DFT results

Ca2CrNbO6 [P21/c, No. 14] by GGA-PBE -> net magnetization 0.00 μB/atom
Hg2RhTaO6 [C2/m, No. 12] by r²SCAN -> net magnetization 0.00 μB/atom
ScRu3C [Pm-3m, No. 221] by r²SCAN -> volume 13.3 Å^3/atom
Mg9Bi10 [R3m, No. 160] by r2SCAN+rVV10 -> formation energy per atom -0.20 eV atom⁻¹
Ba2AsCl [Fd-3m] by HSE -> calculated band gap Eg 1.69 eV
Na2IrAs [Cmcm, No. 63] by r²SCAN -> formation energy per atom -0.27 eV atom⁻¹
delta-Ni2Al3 (10-10) surface, ISPIN = 1 by r²SCAN -> surface energy γ 1.98 J/m2
NaH2PO4 [Fdd2, No. 43] by PBE0 -> calculated band gap Eg 8.16 eV
BaB4O7 [R32] by r²SCAN -> volume 11.6 Å^3/atom
BiTeI [Pnma, No. 62] by r2SCAN+rVV10 -> net magnetization 0.00 μB/atom
Ba2BiCrO6 [Fm-3m, No. 225] by r2SCAN+rVV10 -> calculated density 7.64 g/cm^3, energy above the lowest-energy combination of other phases 132 meV per atom, energy of cohesion 5.12 eV atom⁻¹, N(EF) 0.02 per eV per atom
Li3Be2Ga2F13 [P3, No. 143] by the learned potential PET-MAD, at its own relaxed structure and not DFT's -> mean atomic volume of the MLFF-optimized structure 11.61 Å^3/atom, MLIP formation energy (MLIP-relaxed structures) -3.127 eV atom⁻¹, ML-potential decomposition energy (negative if stable, all structures relaxed with the same potential) 62 meV per atom
CaO2 [I4/mmm, No. 139] by r²SCAN -> volume 12.0 Å^3/atom
BaSnP2S6 [P21] by HSE -> calculated band gap Eg 3.36 eV
Mn2Fe2GeP [P-6, No. 174] by r²SCAN -> calculated density 7.37 g/cm^3, energy of cohesion 4.18 eV atom⁻¹, N(EF) 0.336 per eV per atom
AgF [R-3m] by r²SCAN -> energy above the lowest-energy combination of other phases 14 meV per atom
Pb3Fe2F10 [Immm] by r²SCAN -> calculated density 7.10 g/cm^3, energy of cohesion 4.20 eV atom⁻¹
inverse spinel MgIn2O4 [Imma, No. 74] by r²SCAN -> formation energy per atom -2.14 eV atom⁻¹
ScMn6Ga2Ge4 [P6/mmm] by GGA-PBE -> volume 14.2 Å^3/atom
LuYCl6 [Amm2, No. 38] by r2SCAN0 -> net magnetization 0.00 μB/atom
CaAuBi [P63mc, No. 186] by r²SCAN -> calculated density 9.43 g/cm^3, energy above the lowest-energy combination of other phases 47 meV per atom, energy of cohesion 3.36 eV atom⁻¹, N(EF) 0.05 per eV per atom
eitelite Na2Mg(CO3)2 by PBE0 -> net magnetization 0.00 μB/atom
cubic CaHfF6 by HSE -> calculated smallest direct band-gap energy Eg,dir 9.53 eV
AgAc2O4 [I4/mmm, No. 139] by r2SCAN+rVV10 -> volume 16.0 Å^3/atom